Calculated properties

According to r²SCAN, PtNi3Fe (P-1, No. 2) has a Fe 3d orbital occupancy per atom of 6.6, an occupied Fe 3d band center relative to the Fermi level of -3.50 eV, a Ni 3d orbital occupancy per atom of 8.8, an occupied Ni 3d band center relative to the Fermi level of -2.20 eV, a Pt 5d orbital occupancy per atom of 9.0 and an occupied Pt 5d band center relative to the Fermi level of -4.11 eV.

At the r²SCAN level, LaNi5Zn7 (Imm2) shows a ΔEf of -0.26 eV atom⁻¹.

At the r²SCAN level, TiCuAu2 (Pmmn) shows a ⟨ε2^inter⟩ (800–2500 nm) of 33.

At the r²SCAN shifted to the HSE06 gap level, Rb6Si10O23 (P-62m, No. 189) shows a photon energy at which the direct absorption coefficient reaches 1 μm⁻¹ of 6.16 eV, a calculated onset–gap separation (E_onset − E_gap) of 0.40 eV, a photon energy at which the direct absorption coefficient reaches 10 μm⁻¹ of 8.27 eV, a direct absorption coefficient at 589 nm of 0.00 per μm and an ideal solar cell efficiency η (thickness L = 0.5 μm, direct absorption) of 0.0 %.

According to r²SCAN, Sn2Ni4MnCr (R-3m, No. 166) has a DOS at EF of 0.56 per eV per atom.

At the r²SCAN level, V2Pd9Ga (P4/mmm) shows a mean Bader effective charge QB of V of 1.30 e, a mean Bader effective charge QB of Pd of -0.36 e and a mean Bader effective charge QB of Ga of 0.66 e.

At the r²SCAN level, MoRuZn (I4mm) shows a DOS at EF of 0.47 per eV per atom.

At the HSE level, RuAlLi4O6 (C2, No. 5) shows a calculated energy gap of 2.83 eV.